First-principles data

At the LDA level, fcc Ar [Fm-3m] shows an electron effective mass m* of 0.60 m_e. As measured, Ar (Fm-3m) has an electron mass of 0.45 m_e (solid, from Wannier series of CH3I impurity, impurity exciton spectra).
At the HSE level, higher manganese silicide Mn₄Si₇ (uniaxial [001] strain of +1.6%) shows an electron effective mass m* of 1.36 m_e.
According to HSE, orthorhombic AgAlS₂ (silver aluminum sulfide) [Pna2₁] has an electron effective mass m* of 0.24 m_e.
At the HSE level, NaHTe [P21/m] shows an electron effective mass m* of 0.52 m_e.
At the OFR2 level, orthorhombic Ga₃Al₂P₄Sb [Imm2] ((001) plane strained biaxially by +4.5%, remaining dimensions unchanged) shows an electron effective mass m* of 0.10 m_e.
At the HSE06+D3(BJ) level, C22H12S4 [P-1] shows an electron effective mass m* of 3.23 m_e.
According to HSE, trigonal BaLaO₆I [P312] has an electron effective mass m* of 0.61 m_e.
At the r²SCAN level, tetragonal Pb₃O₄ (red lead) [P4₂/mbc] (uniaxial [110] strain of -3.6%, laterally clamped) shows an electron effective mass m* of 0.37 m_e.